Computed values

| Formula | Symmetry | Case | Method | Remark | Calculated largest gap near EF [eV] |
|---|---|---|---|---|---|
| CuBC₄N₄ | P4̄3m, No. 215 | Pt_Cu, substitution level 1/4 | DFT-HSE06 | doubtful | 2.974 |